Calculated properties

Ca2IrPdP2 in Pmc21, no. 26 / the Boltzmann equation for a metal (r2SCAN, scaled by Ziman's formula, with PBEsol's spin-orbit correction) / electron-phonon resistivity at 77 K in the Ziman approximation: 20.45 μΩ·cm
SrMg9Al3 in C2/m / r²SCAN / net magnetic moment μ: 0.00 μ_B/atom